Ca2Cd15Al2Si6O32 (P-1) by HISS => calculated Eg (HISS) 3.79 eV, calculated smallest vertical gap relative to the band gap Eg, both from HISS 0.00 eV
NiPd3 (P4/mmm) by r2SCAN meta-GGA => net spin moment 0.48 Bohr magnetons per atom